First-principles data

CsRb3Pd2H8 (space group P-4) by SCAN (remark: doubtful: it includes the strain energy of another functional's geometry) → energy of mixing from Cs2PdH4 and Rb2PdH4 in the P42/mnm structure 3.169 meV/atom